According to HSE06, V_O near the nitrided SiO$_{2}$/polar-face 4H-SiC interface (defect 0.9 Å deep in amorphous SiO$_{2}$ from interface no. 1, nitridated SiO$_{2}$ on the Si face of (0001) 4H-SiC, at a site bound to 2 Si) (remark: one site in one model; a metastable level; this method missed its lab check) has a vertical level above valence band of 4H-SiC (charge +2 to +1) of 1.77 eV, a relaxation energy after the vertical transition (charge +2 to +1) of 1.31 eV and a mass-weighted displacement ΔQ between the charge states (+2/+1) of 4.6 amu^½ Å.